First-principles data

At the rev-vdW-DF2 level, the reaction NH* + O* → OH* + N* on Ni/Si-terminated NiSi(010) (axes b < a < c) shows a N-H distance in the transition state (breaking bond) of 1.35 Å, a H-O distance in the transition state (forming bond) of 1.24 Å, a magnitude of the transition state's imaginary frequency (rigid slab) of 1483 cm-1, a net Bader charge on the adsorbate in the transition state of -2.78 e and a zero-point correction to the forward barrier of -0.14 eV.
At the HSE06 on r²SCAN+rVV10 geometries level, Hf0.5Zr0.5O2:Al (Pca2₁, 6.25% cation-site substitution, 1.56% of O sites vacant for charge balance) ((111) film at -1% biaxial strain, one quasi-random Hf15Zr15Al2O63 cell, lowest unconstrained path found for polarization reversal in 32 formula units) shows a computed band gap (at the transition state) of 5.14 eV.
At the r²SCAN+rVV10 level, a surface O atom (bonded to 2 Si; 2.4 Å below the surface's top heavy atom; one of 7 alike) of α-quartz SiO2(0001) with 9.7 F per nm² shows a bond length O-Si of 1.61 Å.
At the r²SCAN+rVV10 on rev-vdW-DF2 geometries level, an ordered monolayer of the amine C8H19N (R-NH2 → RNH2*, R = octyl) on bare Cu(111) substrate (5.21 molecules per nm², 2 per cell) (remark: not checked against measurements) shows a work function of the uncoated surface of 4.95 eV.
According to harmonic transition-state theory on rev-vdW-DF2, the formation of C5H5* and SiI* from cyclo[CH(SiI)CHCHCHCH]* on silicon-terminated TiSi(210) (axis convention b < c < a) (remark: this method missed its lab check on barriers; the saddle has no imaginary mode on a rigid slab; the saddle is mainly another motion than the bond's breaking) has a log10 of the forward rate constant in s⁻¹ (200 °C) of 8.7, a log10 of the forward rate constant in s⁻¹ (300 °C) of 9.2, a log10 of the forward rate constant in s⁻¹ (400 °C) of 9.6 and a log10 of the backward rate constant in s⁻¹ (300 °C, per site at unit coverages) of 7.2.
At the PBEsol + Landauer transport level, an N atom in an interstitial site of the asymmetric 70° (10 -6 -4 1)/(8 -6 -2 -9) GB in hcp Ru (site ranked 67 of 130 from the most stable by a learned potential, 0.99 solute atoms per nm²) (remark: the same calculation in r2SCAN missed its lab check on pure metals' clean boundaries) shows a specific resistance added to the clean boundary's of 0.060 fΩ m², a specific resistance of 0.823 fΩ m², a mean electron reflection probability (incident from the (10 -6 -4 1) grain) of 53.6 %, a mean electron reflection probability (incident from the (8 -6 -2 -9) grain) of 59.2 % and a Landauer conductance per area of 0.6850 ×10¹⁵ S/m².
According to ωB97M-V//ωB97X-D3(BJ), gaseous Rh(SiH3)(CO)2 (name: dicarbonyl(silyl)rhodium) has a ground-state spin multiplicity of 1.
According to scalar-relativistic r²SCAN, a pair of neutral In and Ba atoms in vacuum (lowest electronic state found, positive if the Ba end is positive) has a dipole moment (2.4 Å apart) of 2.33 D, a dipole moment (2.6 Å apart) of 3.63 D and a dipole moment (2.8 Å apart) of 4.61 D.
According to HSE06-D3(BJ)//r²SCAN+rVV10, the etch step *Ga + *OH + HBr(g) → *Ga-Br + H2O(g) (HBr turning OH into H2O, with its Br going to Ga; once the site has reacted with 1 HBr) on bare amorphous InGaZnO4 (1.16 nm² cell) (remark: not checked against measurements; one patch of a glass that a learned potential made; other bonds change too) has a reaction energy (from the separated reactants to the separated products, at the best site found) of -1.02 eV.
At the ωB97M-V//ωB97X-D3(BJ) level, the gas-phase dissociation BCl2(dmae)⁺ → BCl(dmae) + Cl⁺ (dmae: 2-dimethylaminoethoxo) (remark: not checked against measurements) shows a dissociation energy at 0 K of 9.02 eV.
According to HSE06, a N-site vacancy adjacent to As incorporated on the N sublattice in GaN (gallium(III) nitride) (charge 0, spin 1/2, about Cs symmetry, nucleus: As with 4 Ga at 2.27 to 2.31 Å, part of the defect, 3.56 Å from the atom with the most spin) (remark: the isotropic part lacks core polarization; in a test radical the isotropic part was over 25% off the all-electron value) has an isotropic ⁷⁵As hyperfine coupling a of -21.1 MHz and an axial ⁷⁵As hyperfine coupling b (A∥ = a + 2b) of -1.61 MHz.
At the rev-vdW-DF2 with HSE06 band edges level, interstitial F in zinc-blende GaAs in F-43m (with the pure elements as reservoirs) (remark: a lower state may be missing; not checked against measurements) shows a formation energy with Fermi level in mid gap of -2.19 eV and a most stable charge with Fermi level in mid gap of -1 e.
According to harmonic transition-state theory on RPBE//rev-vdW-DF2, the reaction SiI3OC(CH3)(CHC(CH3)(O))* → acac* + SiI3* on Si-terminated CoSi2(111) (acac: acetylacetonate) (remark: only an estimate, as no saddle converged) has a log10 of the backward rate constant in s⁻¹ (300 °C, per site at unit coverages) of -5.0 and a log10 of the reaction probability per collision from the gas (300 °C) of -20.2.
According to binary-encounter-Bethe (BEB) theory on Hartree-Fock orbitals with an ωB97M-V threshold, gaseous CuF(vtms) (name: fluoro(vinyltrimethylsilane)copper) (remark: not checked against measurements; its ionization threshold is unsure; Hartree-Fock's electronic state may differ from DFT's) has a peak total electron-impact ionization cross section of 18.2 Å² and an electron energy at the peak of the ionization cross section of 92 eV.
According to transition-state theory on rev-vdW-DF2//r²SCAN+rVV10, butanethiol adsorbed on bare amorphous HfO2 (1.19 nm² cell) (remark: this method missed its lab check on desorption; one patch of a glass that a learned potential made) has a Arrhenius activation energy of molecular desorption (250 °C) of 1.38 eV, a log10 of the rate constant of molecular desorption in s⁻¹ (150 °C) of 1.8, a log10 of the rate constant of molecular desorption in s⁻¹ (250 °C) of 5.0, a log10 of the rate constant of molecular desorption in s⁻¹ (350 °C) of 7.1 and a log10 of the rate constant of molecular desorption in s⁻¹ (450 °C) of 8.6.
According to HSE06 on r²SCAN+rVV10 geometries, α-PbO2-type TiO2 with 2 Sc for Ti and 1 O vacancy in 12 formula units (lowest arrangement found, stress-free, space group P1) (remark: not checked against measurements; the α-PbO2-type cell's phonons weren't tested) has a computed band gap of 4.29 eV.
At the transition-state theory on r²SCAN+rVV10 (no better than guessing on published processes) level, the initial uptake of (ethylcyclopentadienyl)(pyrrolyl)ruthenium after the inhibitor acetic acid (100 Pa; a full layer wherever it stays) on bare Ru(0001) versus methylated amorphous SiO2 (a model of SiOCH), with 2.8 Si-CH3 and 1.4 OH per nm² (precursor at 10 Pa) (remark: this method missed its lab check on sticking probabilities; first steps on ideal surfaces, not a film's selectivity; one patch of a glass that a learned potential made; the slab may have a lower form; this approach missed its lab check on selectivity; uptake on Ru(0001) is rough; uptake on SiOCH may be too low) shows a log10 of the uptake rate on Ru(0001) over that on SiOCH (150 °C) of -55.6, a log10 of the uptake rate on Ru(0001) over that on SiOCH (250 °C) of -45.9 and a log10 of the uptake rate on Ru(0001) over that on SiOCH (350 °C) of -39.2.
According to r²SCAN+rVV10, a cluster of 4 Ag atoms on the bare AlN(10-10) surface (lowest heaped or upright form) has a shortest Ag-Ag distance within the cluster of 2.57 Å, a shortest distance to a surface N atom of 2.14 Å, a net Bader charge on the cluster of -0.34 e, a net Hirshfeld spin moment on the cluster of 0.0 μB and an adhesion energy against the free cluster frozen in this shape (positive if bound) of 4.20 eV.
According to r²SCAN+rVV10, monoclinic HfO2, space group P21/c, with La on 12.5% and Ta on 12.5% of cation sites (stress-free, one quasi-random Hf24La4Ta4O64 cell) has a monoclinic angle of 98.5 degrees and a volume per cation site of 35.24 Å³.
According to harmonic transition-state theory on RPBE//rev-vdW-DF2, the reaction AlH(MeCp)* → AlH* + (MeCp)* on Al/Sc-terminated Al3Sc(111) has a log10 of the forward rate constant in s⁻¹ (200 °C) of 5.4, a log10 of the forward rate constant in s⁻¹ (300 °C) of 6.8, a log10 of the forward rate constant in s⁻¹ (400 °C) of 7.7 and a log10 of the backward rate constant in s⁻¹ (300 °C, per site at unit coverages) of 7.0.
At the r²SCAN+rVV10 level, adsorption structure of H2O on bare, non-hydroxylated m-WO3(001) (coverage 0.92 per nm², intact) shows a deformation energy of the surface of 0.30 eV, a deformation energy of the adsorbate of 0.02 eV, an interaction energy of the deformed adsorbate and surface of -1.56 eV, a nonlocal dispersion term of the adsorption energy of -0.19 eV, a zero-point energy change on adsorption of 0.13 eV and a highest harmonic wavenumber of the adsorbate of 3639 cm-1.
At the spin-polarized r²SCAN+rVV10 on geometries relaxed without spin level, tetragonal (P4mm) KNbO3(001) sandwiched between SrO-terminated SrVO3(001) electrodes under short-circuit conditions (17 cation planes thick, ending in NbO2, cubic perovskite SrVO3 strained to fit the film, abrupt single-domain model) (remark: the same calculation in r2SCAN+rVV10 missed its lab check; sensitive to the k-mesh; carriers spilled into the film in r2SCAN+rVV10, so barriers and fields reflect a pinned band edge, not the interface; includes any change in the interface's bonding) shows a change in the electron barrier on polarization switching (pointing away from the electrode minus toward it) of 0.12 eV.
At the r2SCAN level, a Zn atom (bonded to 4 O; 2.97 Å from the defect) at an O vacancy (charge +2; the missing O was bonded to 4 Zn; nearest metals Zn at 1.7 Å, Zn at 2.1 Å, Zn at 2.9 Å, Zn at 2.9 Å and Zn at 3.0 Å) in amorphous indium zinc oxide with an atomic In:Zn ratio of 1:5 (remark: such values missed their lab check; a learned potential made the glass) shows a quadrupole coupling C_Q of ⁶⁷Zn of 16.7 MHz and a field-gradient asymmetry η of 0.30.
According to HSE06, In incorporated on the Ba sublattice in tetragonal perovskite barium titanium oxide (remark: the perfect host is probably unstable at 0 K; the host's gap is unsure; this method missed its lab check) has a transition level above valence band (+1/0) of 2.48 eV, a transition level below conduction band (+1/0) of 0.89 eV, a transition level above valence band (0/-1) of 2.72 eV and a transition level below conduction band (0/-1) of 0.65 eV.